Compound & System & Theory & Remark & Removal energy of the most easily removed site found, with surface species providing any ligands [eV] \\
\hline
diamond(100)(2×1) + 23.7 F/nm², adsorbed on the bare symmetric-dimer surface & removal of one surface atom as CF4(g), surface area of 1.01 nm² per cell & rev-vdW-DF2//r²SCAN+rVV10 & not checked against measurements; a rebuilt layer, which a real surface needn't reach; an upper bound; r2SCAN+rVV10's magnetism here may be an artefact & 1.81 \\
initially bare Si0.5Ge0.5(100), with buckled dimers (p(2×2)), after adsorbing 9.8 Br per nm² & removal of one surface atom as SiBr4(g), surface area of 1.23 nm² per cell & HSE06//r²SCAN+rVV10 & not checked against measurements; a rebuilt layer, which a real surface needn't reach; an upper bound; one random arrangement of the alloy & -0.32 \\
Si(110), H-capped at every top Si atom, with F in place of 4.8 H per nm² & removal of one surface atom as SiF(g), surface area of 1.25 nm² per cell & HSE06//r²SCAN+rVV10 & not checked against measurements; an upper bound & 5.45 \\
hydroxylated monoclinic HfO$_{2}$(-111) with 2.3 × 10¹⁴ terminal and 2.3 × 10¹⁴ bridging OH cm⁻², after adsorbing 1.5 × 10¹⁴ HF cm⁻² & removal of one surface atom as H2O(g), surface area of 1.31 nm² per cell & RPBE//r²SCAN+rVV10 & not checked against measurements; an upper bound & 0.55 \\
initially clean amorphous InGaZnO$_{4}$ after adsorption of 7.7 HBr/nm² & removal of one surface atom as GaBr3(g), surface area of 1.16 nm² per cell & HSE06//r²SCAN+rVV10 & not checked against measurements; a rebuilt layer, which a real surface needn't reach; an upper bound; one patch of a glass that a learned potential made & 1.25 \\
initially clean Pt(111) after adsorption of 5.0 Br atoms per nm² & removal of one surface atom as Pt(g), surface area of 0.80 nm² per cell & r²SCAN+rVV10 & not checked against measurements; an upper bound & 6.48 \\
AlN(0001) with 4.0 × 10¹⁴ HF/cm² adsorbed on an initial termination of 75% Al–NH$_{2}$ and 25% Al–NH$_{3}$ & removal of one surface atom as NH3(g), surface area of 1.00 nm² per cell & HSE06//r²SCAN+rVV10 & not checked against measurements; an upper bound; the polar slab has an unscreened field & 0.25 \\
hydroxylated (0001) surface of α-quartz SiO$_{2}$, initially with 9.7 geminal silanol groups nm⁻², after adsorbing 5.6 HF nm⁻² & removal of one surface atom as H2O(g), surface area of 1.44 nm² per cell & r²SCAN+rVV10 & not checked against measurements; an upper bound & 0.70 \\